{"formula": "HfSiO4", "sg": "I-4m2", "xc": "HSE06@PBE", "calculated minimum direct band gap [eV]": 5.779}
{"formula": "wurtzite magnesium sulphide(10-10) slab", "case": "13.9 Å film", "xc": "LDA", "CBM depth below vacuum [eV]": 3.40}
{"formula": "Sc4ZrTi2O12", "sg": "R-3", "xc": "rigid-ion Morse (force field)", "Voigt–Reuss–Hill shear modulus [GPa]": 110.1, "Young's modulus E in the Hill approximation [GPa]": 282.8, "elastic modulus C11 [GPa]": 382.3, "elastic modulus C12 [GPa]": 160.4, "elastic modulus C13 [GPa]": 151.8, "elastic modulus C33 [GPa]": 293.0}
{"formula": "zinc silicon phosphide(11-20) slab", "sg": "P3m1", "case": "3.8 Å film", "xc": "PBE", "CBM depth below vacuum [eV]": 4.21}